DFT results

Task: estimate the HSE06 (relaxed in HSE06) result for one added water molecule (whole or as two hydroxyls) in amorphous InGaZnO4 of low density (4.75 g/cm³) (remark: a learned potential made the glass; not checked against measurements, and a related check on crystals missed).
Answer: standard deviation over sites beside voids of the energy as two hydroxyls less that as the whole molecule 0.28 eV

Q: What does r²SCAN+rVV10 give for the reaction O-Hf(C5H5)(NMe2)2* + O3 → O-Hf(NMe2)2(C5H5O3)* (oxidant's insertion; following O-H* + HfCp(NMe2)3 → O-Hf(C5H5)(NMe2)2* + HNMe2; the grafted Hf is bonded to one O of the surface) on α-cristobalite SiO₂(101) surface with a single-silanol density of 4.9 nm⁻² (1.63 nm² cell)?
A: The newly formed C-O bond length in the product (shorter of two) is 1.46 Å and the interatomic distance of the longer of the two new C-O bonds after the reaction is 1.46 Å.